{"compound": "MeOH adsorbed on bare β-Si3N4(10-10)", "system": "molecularly adsorbed at 0.76 per nm²", "method": "r²SCAN+rVV10", "shortest O-Si bond length between adsorbate and surface [Å]": 1.82, "largest change in d(C–O) from the free to the adsorbed molecule [Å]": 0.064, "largest change in d(C–H) from the free to the adsorbed molecule [Å]": -0.008, "largest change in d(O–H) from the free to the adsorbed molecule [Å]": 0.008}
{"compound": "atomic O adsorbate on the Si termination of CoSi₂(111) after preadsorption of N to an areal density of 9.9 atoms/nm²", "system": "simulation cell of 1.12 nm² in the surface plane", "method": "rev-vdW-DF2", "remark": "the surface itself rearranges; an adsorbed state may be short-lived; may include a further rebuilding of the surface", "minimum adsorbate–surface O–Si distance [Å]": 1.65, "minimum adsorbate–surface O–Co distance [Å]": 2.07}